{"compound": "L10 FeNi", "system": "(110) surface, thickness t = 7.0 Å", "method": "PET-OMat-S (machine-learned potential)", "surface energy [J/m2]": 2.5}
{"compound": "CuLaOSb", "space_group": "#129", "system": "(101) surface, thickness t = 7.6 Å", "method": "DFT-PBE", "surface energy [J/m2]": 0.6}
{"compound": "B2 iron monoaluminide", "system": "(110) surface, thickness t = 8.0 Å", "method": "PW91", "remark": "doubtful: it includes the strain energy of another functional's geometry", "surface energy [J/m2]": 2.0}
{"compound": "AsGa₄P₂Sb", "space_group": "#8", "system": "(010) surface, thickness t = 4.0 Å", "method": "PET-OMat-S (machine-learned potential)", "surface energy [J/m2]": 0.4}
{"compound": "tantalum monoarsenide", "space_group": "#109", "system": "(100) surface, thickness t = 5.1 Å", "method": "DFT-PBEsol", "surface energy [J/m2]": 2.6}
{"compound": "Zn2SnO4", "space_group": "Pbam", "system": "(010) surface, 14.6 Å film", "method": "DFT-PBE", "surface energy [J/m2]": 0.4}
{"compound": "ZrO2", "space_group": "P42/nmc", "system": "(100) surface, 9.0 Å film", "method": "PW91", "remark": "doubtful: it includes the strain energy of another functional's geometry", "surface energy [J/m2]": 1.4, "expt.": "ZrO2 (tetragonal, P42/nmc): mean surface energy 0.9 J/m² (nanostructure, surface enthalpy, nanocrystalline samples, area from XRD crystallite size, oxide melt solution calorimetry)"}
{"compound": "Al₃Cu₂", "space_group": "#164", "system": "(10-10) surface, thickness t = 10.8 Å", "method": "DFT-PBEsol", "remark": "doubtful: it includes the strain energy of another functional's geometry", "surface energy [J/m2]": 1.6}
{"compound": "Ru2GeSi", "space_group": "P21", "system": "(100) surface, 4.8 Å film", "method": "DFT-PBE", "surface energy [J/m2]": 1.7}
{"compound": "AlInP₂", "space_group": "#115", "system": "(100) surface, thickness t = 14.0 Å", "method": "PET-OMat-S+D3(BJ) (machine-learned potential)", "surface energy [J/m2]": 1.0}
{"compound": "GeNiPtSi", "space_group": "#99", "system": "(110) surface, thickness t = 4.8 Å", "method": "PET-OMat-S (machine-learned potential)", "surface energy [J/m2]": 0.7}
{"compound": "B₂CoFe", "space_group": "#31", "system": "(100) surface, thickness t = 4.5 Å", "method": "DFT-PBE", "surface energy [J/m2]": 3.0}
{"compound": "stannic sulfide", "space_group": "#227", "system": "(001) surface, thickness t = 10.4 Å", "method": "PET-OMat-S (machine-learned potential)", "surface energy [J/m2]": 0.3}
{"compound": "Al₂Ba₃Si₂", "space_group": "#71", "system": "(010) surface, thickness t = 12.8 Å", "method": "DFT-r2SCAN", "remark": "doubtful: it includes the strain energy of another functional's geometry", "surface energy [J/m2]": 0.8}
{"compound": "PbSSnTe", "space_group": "#160", "system": "(11-20) surface, thickness t = 8.8 Å", "method": "PET-OMAD-S (machine-learned potential)", "surface energy [J/m2]": 0.3}
{"compound": "TlSbTe2", "space_group": "R-3m", "system": "(11-20) surface, 11.2 Å film", "method": "SevenNet-l3i5 (machine-learned potential)", "surface energy [J/m2]": 0.3}
{"compound": "CdSc₃", "space_group": "#194", "system": "(0001) surface, thickness t = 7.8 Å", "method": "DFT-PBEsol", "remark": "doubtful: it includes the strain energy of another functional's geometry", "surface energy [J/m2]": 1.3}
{"compound": "CdMgTe₃Zn", "space_group": "#156", "system": "(11-20) surface, thickness t = 9.1 Å", "method": "PBE+D3", "remark": "doubtful: it includes the strain energy of another functional's geometry", "surface energy [J/m2]": 0.4}
{"compound": "Au3CuSn4", "space_group": "C2/m", "system": "(100) surface, 5.5 Å film", "method": "DFT-PBE", "surface energy [J/m2]": 0.7}
{"compound": "NiPdSi₂", "space_group": "#31", "system": "(100) surface, thickness t = 6.8 Å", "method": "MACE-MPA-0 (machine-learned potential)", "surface energy [J/m2]": 1.5}
{"compound": "chromium(III) phosphide", "space_group": "#194", "system": "(11-20) surface, thickness t = 9.1 Å", "method": "SevenNet-l3i5 (machine-learned potential)", "surface energy [J/m2]": 1.2}
{"compound": "TiMoN2", "space_group": "P-3m1", "system": "(10-10) surface, 9.8 Å film", "method": "DFT-PBEsol", "surface energy [J/m2]": 2.2}
{"compound": "Al₂Ru", "space_group": "#139", "system": "(100) surface, thickness t = 9.5 Å", "method": "TPSS", "remark": "doubtful: it includes the strain energy of another functional's geometry", "surface energy [J/m2]": 2.7}
{"compound": "GeSiW", "space_group": "#107", "system": "(100) surface, thickness t = 4.9 Å", "method": "optB86b-vdW", "remark": "doubtful: it includes the strain energy of another functional's geometry", "surface energy [J/m2]": 2.4}
{"compound": "cadmium(II) telluride", "system": "(110) surface, thickness t = 4.7 Å", "method": "DFT (LDA)", "remark": "doubtful: it includes the strain energy of another functional's geometry", "surface energy [J/m2]": 0.3}
{"compound": "ZrSiN2O", "space_group": "Cc", "system": "(010) surface, 5.7 Å film", "method": "MACE-MPA-0 (machine-learned potential)", "surface energy [J/m2]": 1.4}
{"compound": "HfN₂W", "space_group": "#187", "system": "(11-20) surface, thickness t = 5.9 Å", "method": "PET-OMAD-S (machine-learned potential)", "surface energy [J/m2]": 2.4}
{"compound": "α-cristobalite SiO2", "space_group": "P41212", "system": "(100) surface, 7.6 Å film", "method": "Tersoff (force field)", "surface energy [J/m2]": 1.3, "expt.": "SiO2 (phase not stated): mean surface energy 0.287 J/m² (surface free energy in vacuo)"}
{"compound": "α-ditantalum carbide", "system": "(10-10) surface, thickness t = 13.5 Å", "method": "PET-OMat-S (machine-learned potential)", "surface energy [J/m2]": 3.2}
{"compound": "Hf3CN2", "space_group": "P-3m1", "system": "(10-10) surface, 8.3 Å film", "method": "DFT-PBE", "remark": "doubtful: it includes the strain energy of another functional's geometry", "surface energy [J/m2]": 2.8}
{"compound": "InGaPSb", "space_group": "P3m1", "system": "(11-20) surface, 8.4 Å film", "method": "DFT-PBE", "remark": "doubtful: it includes the strain energy of another functional's geometry", "surface energy [J/m2]": 0.1}
{"compound": "Pb5S3Se2", "space_group": "R-3m", "system": "(11-20) surface, 8.5 Å film", "method": "DFT-r2SCAN", "surface energy [J/m2]": 0.3}